[PBE] MoW2S3Te3, atomically thin sheet (remark: doubtful): conduction band minimum below the vacuum level = 4.6 eV
[LDA] Bi2Sb2STe5 (space group Pm), sheet, 3 layers (remark: doubtful): conduction band minimum below the vacuum level = 5.2 eV
[HSE06] WZ AlAs(11-20), thickness t = 12.0 Å: conduction band minimum below the vacuum level = 3.6 eV [measured: AlAs (F-43m): electron affinity 3.5 eV (approximate value)]
[HSE06] hexagonal InAlO3(10-10) (space group P6_3/mmc), thickness t = 8.5 Å: conduction band minimum below the vacuum level = 3.9 eV
[LDA] Bi2Se3 (space group Pnma), (010) surface, 6.2 Å film: conduction band minimum below the vacuum level = 3.9 eV
[HSE06@PBE] trigonal InAl2As3(11-20) (space group P3m1), thickness t = 8.3 Å: conduction band minimum below the vacuum level = 3.8 eV
[PBE+D3(BJ)] Pb3SnO4 (space group Pm), sheet, 2 layers (remark: doubtful): conduction band minimum below the vacuum level = 3.3 eV
[PBE+D3(BJ)] monoclinic ordered W0.5Mo0.5Se2 (space group C2/m), atomically thin sheet, 3-layer slab: conduction band minimum below the vacuum level = 3.9 eV
[PBE] ordered Sc0.25In0.5Al0.25N, (010) surface slab, roughly 8 angstroms thick, using the ordered phase's crystallographic axes, outermost nitrogen atoms replaced by arsenic: conduction band minimum below the vacuum level = 4.4 eV
[HSE03] trigonal ordered Hg0.5Zn0.5Se0.5Te0.5(11-20) (space group P3m1), thickness t = 10.8 Å: conduction band minimum below the vacuum level = 4.3 eV
[LDA] Ga2PSb (space group P3m1), (11-20) surface, 8.1 Å film: conduction band minimum below the vacuum level = 4.1 eV
[WC] zincblende GaAs(110) (space group F-43m), thickness t = 12.1 Å: conduction band minimum below the vacuum level = 4.1 eV [measured: electron affinity 4.07 eV (single crystal, (110) face, photoelectric threshold minus gap)]